Formula & Space group & Method & Remark & Mixing enthalpy with respect to P3m1 SnAu2InBi and P3m1 SnAg2InBi [meV atom⁻¹] \\
\hline
Sn2Ag3AuIn2Bi2 & P3m1 & HSE & doubtful: it includes the strain energy of another functional's geometry & 83.71 \\